According to r²SCAN+rVV10, tetragonal FrAmCl3 in I4/mcm has a calculated band gap of 0.7 eV. At the HSE06 level, orthorhombic Sr3Fe2O5 in Cmmm shows a calculated band gap of 2.2 eV. According to HSE06, tetragonal K2SnCl2F4 in I4/mmm has a calculated band gap of 6.1 eV. According to HSE06, orthorhombic CeTe2Se in Cmcm has a calculated band gap of 0.0 eV. At the HSE06 level, Cd4Al6PoO12 in I-43m shows a calculated band gap of 3.3 eV. At the r²SCAN level, rhombohedral LiLu(CO3)2 in R-3 shows a calculated band gap of 5.2 eV. According to HSE06, cubic Rb6CdF8 in Fm-3m has a calculated band gap of 6.5 eV. At the r²SCAN+rVV10 level, orthorhombic K2HgBr4 in Pbam shows a calculated band gap of 2.2 eV.